Calculated properties

- fluorinated (-111) facet of m-HfO2 (θ_F = 18.3 nm⁻²), surface Hf atom (bonded to 3 O and 4 F, and to Cl of the adsorbate; 2.0 Å below the adsorbate-free surface's top heavy atom) beside intact adsorbed ZrCl4, adsorbed at a surface density of 0.76 × 10¹⁴ per cm²: PBEsol ΔSCF on r2SCAN+rVV10 geometries (remark: its lab check passed, but had no case like this; the surface is metastable, as it has a lower form; partly dissociated, with a bond stretched by over 18%; its calibration, in a metal, may not carry over; less sure, as electrons probably drifted into a level that the hole pulls down; less sure for a transition metal in a compound) core-level Hf 4f7/2 binding energy (from the vacuum level of the adsorbate-free surface, calibrated to one measured line) 24.22 eV